Computed values

Mn2Fe2Co2SnSi [P-4m2] was studied in PET-OMat-S (machine-learned potential), where its Mn4Co2SnSi–Fe4Co2SnSi mixing energy (P-4m2 endmembers as reference) equals 61.23 meV per atom.